AlN (F-43m), +1.5% shear strain between [110] and [001] | DFT (PBEsol) | harmonic average of the effective mass of holes over crystal directions 0.653 m0 | E_strain 1.329 meV atom⁻¹ | shear stress 2.705 GPa
VNa₂CsO₄ (No. 121) | PET-MAD-S 1.6 (machine-learned potential) | minimum optical phonon frequency ω_min at the Γ point (imaginary modes negative) 87.94 1/cm
YGaI2Cl2 (P-1), +1% biaxial strain in the (001) plane | DD-r2SCANH | calculated band gap 3.46 eV
Al₃RhMg₂ (No. 166) | DFT (r2SCAN) | atomic volume 16.6 Å^3/atom
AlIn₃NSb₃ (No. 156) | MS-B86bl | electronic density of states near the Fermi level (within about 0.2 eV) 0.170 states/eV per atom
NiPd₃Mn₂ (No. 12), -0.8% strain applied along the [010] axis | PET-OMat-S (machine-learned potential) | atomic volume 14.3 Å^3/atom
SnSr₂Te₃ (No. 164) | MACE-MPA-0 (machine-learned potential) | minimum optical phonon frequency ω_min at the Γ point (imaginary modes negative) 33.13 1/cm
Al₅CuPtAg (No. 99), cell parameters taken from CoPtCuAl₅ | DFT (PBEsol) | electronic density of states near the Fermi level (within about 0.2 eV) 0.344 states/eV per atom